Simulation summary

r²SCAN+rVV10 gives Ge40Se39S21 glass (remark: a learned potential made the glass) a harmonic specific heat at 100 K of 0.237 J/g·K, a harmonic specific heat at 150 K of 0.292 J/g·K, a harmonic specific heat at 200 K of 0.322 J/g·K, a harmonic specific heat at 250 K of 0.338 J/g·K, a harmonic specific heat at 300 K of 0.348 J/g·K and a harmonic specific heat at 400 K of 0.359 J/g·K.
HSE06 hybrid DFT gives interstitial H in amorphous ZrO2 (mean over sites) (remark: this method missed its lab check; a learned potential made the glass; only 1 of 12 sites gave a value) a vertical CTL (0 → +1) vs. VBM of 3.49 eV and an E_c − E_vert(0→+1) of 1.77 eV.